We ran hybrid DFT (HSE06) on K in an interstitial position (K_{i}) in MgZnSe2 in P-4m2, No. 115 (alloy with ordered site occupancies) (remark: the guest may have taken a host atom's site; this charge state isn't settled) and found that its distance from the K atom to its nearest neighbour, Se (charge -1) is 2.89 Å.